DFT results

La8Ag2Al [C2/m]
functional: PBEsol
density of states within about 0.4 eV of the Fermi level: 1.127 states/eV per atom

Pt3Pd5 [R-3m], neutral Pt-on-Pd antisite (site 1 of 3), 32-atom cell
functional: HSE06
density of states within about 0.4 eV of the Fermi level: 1.208 states/eV per atom

tetragonal Mg-Pb-Nb-Ir compound Mg11PbNb4Ir16 [#139]
functional: PBEsol
density of states within about 0.4 eV of the Fermi level: 0.201 states/eV per atom

trigonal Sn4S3Se2Te3 [#156]
functional: HSE06+D3(BJ)
density of states within about 0.4 eV of the Fermi level: 0.154 states/eV per atom

antiperovskite La3AlN [Pm-3m]
functional: HISS
density of states within about 0.4 eV of the Fermi level: 0.395 states/eV per atom

hexagonal Ni-Au-In-Bi compound Ni6AuIn4Bi [#187], Sn replacing In (Sn_In) (site 2 of 3), substitution level 1/12
functional: BEEF-vdW
density of states within about 0.4 eV of the Fermi level: 0.607 states/eV per atom

tetragonal U-Ir-Tl compound U2Ir2Tl [#127]
functional: EV93
density of states within about 0.4 eV of the Fermi level: 1.852 states/eV per atom
spin polarisation near the Fermi level: 53.15 %
largest spin moment on one atom: 1.595 μB

rhombohedral Sc8As3SeS4 [#166], Te replacing S (Te_S) (site 1 of 2), substitution level 1/8
functional: MGGAC
density of states within about 0.4 eV of the Fermi level: 0.427 states/eV per atom